compound & system & theory & ground-state partial charge on Rh from Bader analysis [e] & Bader charge of Rh with the core hole (hole charge included) [e] \\
\hline
pristine rhodium (111) substrate & surface Rh atom (bonded to 9 Rh, and to O of the adsorbate; 0.1 Å above the adsorbate-free surface's top heavy atom; one of 2 alike) beside intact adsorbed acetone, 1.01 nm⁻² coverage & r²SCAN on r²SCAN+rVV10 geometries & 0.14 & 0.01 \\